Computed values

crystal & space group & system & theory & remark & result \\
\hline
(110)-oriented Sr$_{2}$SnO$_{4}$ surface & Cmce & outermost layer O, subsurface O and Sr, from the bulk band edges & r2SCAN & - & IP 5.9 eV \\
cubic GaP & - & Si–O defect pair ($\mathrm{Si_{Ga}}$–$\mathrm{O_{P}}$) & HSE06 & - & pair binding energy (positive means attraction) for p-type limit, E$_{F}$ = E$_{v}$ -0.03 eV; pair binding energy (positive means attraction) for E$_{F}$ = E$_{v}$ + E$_{g}$/2 0.38 eV; pair binding energy (positive means attraction) for neutral defects 1.76 eV \\
C$_{2}$H$_{10}$N$_{2}$O$_{6}$P$_{2}$Zn$_{2}$ & P2$_{1}$/c & vacant N site ($\mathrm{Va_{N}}$) & r2SCAN+rVV10 with HSE06 band edges & - & ZPL (e⁻ capture at q = 0) 3.91 eV; reorganization energy for electron capture by the q = 0 defect 2.69 eV; vertical emission energy for radiative electron capture by the 0 state 1.22 eV; PL FWHM (300 K, electron capture, initial charge 0) 1.17 eV \\
monoclinic AgSbS$_{2}$ & C2/c & Sb-on-Ag antisite defect ($\mathrm{Sb_{Ag}}$), on the 4e position, fractional coordinates 0, 0.49, 0.25 & r2SCAN with HSE06 band edges & - & ZPL (e⁻ capture at q = +1) 1.16 eV; reorganization energy for electron capture by the q = +1 defect 0.81 eV; average phonon energy for electron capture in charge state +1 10 meV; lower bound on the electron–phonon coupling strength (Huang–Rhys S) for electron capture at defect charge +1 82.4; classical electron capture barrier ΔE$_{b}$ (initial charge +1) 0.04 eV \\
θ-Al$_{2}$O$_{3}$ & - & $\mathrm{Va_{O}}$-mediated $\mathrm{Cl_{O}}$ diffusion, triply positive & CCSD(T) embedded in RPA+ & r2SCAN's value in the smaller cell, where this and the later corrections are taken, differs from the larger cell's by 0.23 eV; this method missed its lab check & E$_{m}$ along [0 1 0] 2.46 eV \\
delafossite YCuO2 & R-3m & Mg on Y's site & r2SCAN with HSE06 band edges & further charges may be stable & PL FWHM (300 K, electron capture, initial charge 0) 0.47 eV \\
scheelite ScVO$_{4}$ & - & Fe atom occupying a Sc lattice site ($\mathrm{Fe_{Sc}}$), in the growth environment that most promotes this defect & r2SCAN with HSE06 band edges & further charges may be stable & E$_{form}$ at the VBM (q = +3) -0.05 eV; E$_{form}$ at the VBM (q = +2) -0.15 eV; E$_{form}$ at the VBM (q = +1) 0.48 eV; E$_{form}$ at the VBM (q = 0) 0.98 eV; E$_{form}$ at the VBM (q = -1) 3.72 eV; E$_{form}$ at the VBM (q = -2) 7.85 eV \\
(110)-oriented Fe$_{2}$NiGa surface & F$\bar{4}$3m & outermost layer Fe$_{2}$NiGa, subsurface Fe$_{2}$NiGa & r2SCAN & - & surface energy σ 2.0 J m⁻² \\
YCrWO6 & Pna21 & (210) surface, ending in O (out of 7 O) over 3 O, O, YW, Cr, CrW, 6 O (out of 7 O) and O, from the bulk band edges & r2SCAN+U & - & electron affinity 3.7 eV \\
(001)-oriented Mn$_{3}$Co$_{4}$Al surface & I4/mmm & outermost layer MnAl, subsurface 2 Co & r2SCAN & - & workfunction 3.9 eV \\
(0001)-oriented omega-phase Zr surface & - & outermost layer half a layer of Zr, subsurface 2 Zr & r2SCAN & - & azimuthally averaged tensile surface stress 1.0 N/m \\
alpha-quartz SiO2 & P3221 & interstitial Cu & HSE06 & - & metastable (+/0) CTL above the VBM 6.47 eV; metastable (+/0) CTL below the CBM 1.32 eV \\
ScCoGe & Pnma & (101) surface, ending in ScGe over Sc & r2SCAN & - & surface energy σ 1.4 J m⁻² \\
(11$\bar{2}$)-oriented LaSbO$_{4}$ surface & P2$_{1}$/c & outermost layer half a layer of O, subsurface O, 2 O, half a layer of O and Sb$_{2}$O & r2SCAN & - & surface energy σ 0.9 J m⁻² \\
Sr3MnSi2O8 & P-3m1 & (01-11) surface, ending in half a plane of Sr over O, from the bulk band edges & HSE06 & - & IP 3.9 eV \\
Cu2CdGeTe2Se2 & C2 & (001) surface, ending in half a plane of Cd over Te & r2SCAN+rVV10 & - & outward shift δz of outer Cd atoms with respect to mid-slab -1.45 Å \\
LiMg2RuH7 & P63/mmc & Ru on Mg's site & r2SCAN with HSE06 band edges & further charges may be stable & ZPL (e⁻ capture at q = +1) 2.57 eV; reorganization energy for electron capture by the q = +1 defect 0.86 eV; average phonon energy for electron capture in charge state +1 69 meV; lower bound on the electron–phonon coupling strength (Huang–Rhys S) for electron capture at defect charge +1 12.4; classical electron capture barrier ΔE$_{b}$ (initial charge +1) 0.85 eV; vertical emission energy for radiative electron capture by the +1 state 1.71 eV \\
(001)-oriented BaRh$_{2}$B$_{2}$ surface & I4/mmm & outermost layer half a layer of Ba, subsurface B & r2SCAN & - & workfunction 2.1 eV \\
Li$_{2}$CaGeO$_{4}$ & I$\bar{4}$2m & F atom occupying an O lattice site ($\mathrm{F_{O}}$) & r2SCAN with HSE06 band edges & - & (+/-) CTL above the VBM 4.49 eV; (+/-) CTL below the CBM 1.69 eV \\
YSbSe$_{3}$ & P2$_{1}$/m & - & r2SCAN+rVV10 & - & calculated monolayer band gap 1.18 eV; calculated smallest direct gap of the isolated layer 1.63 eV; calculated monolayer bandgap with SOC 1.13 eV \\
rutile GeO$_{2}$ & - & H–vacancy defect pair ($\mathrm{H_{i}}$–$\mathrm{Va_{O}}$) & HSE06 & the atom fills the vacancy; shallow levels aren't counted & lowest charge at which the defect is stable 1 e \\
BaHfN2 & P4/nmm & Ba vacancy & r2SCAN with HSE06 band edges & further charges may be stable & (-/2-) CTL above the VBM 0.40 eV; (-/2-) CTL below the CBM 1.88 eV \\
Sb$_{2}$TeSe$_{2}$ & R3m & self-trapped electron & r2SCAN+rVV10 & no self-trapped carrier was found & trapping energy 0.00 eV \\
Ca(N3)2 & Fddd & P on N's site, site 16g at 0.12 0.12 0.5 & r2SCAN with HSE06 band edges & - & FWHM at 300 K of the luminescence from hole capture by a centre of charge -1 0.85 eV \\